First-principles data

crystal  symmetry  method  theoretical min. direct gap [eV]
FeTiSnO₆  P4̄2₁m  r2SCAN+U+rVV10  1.02
Be₂Sb₂O₇  P1̄  HSE06  3.15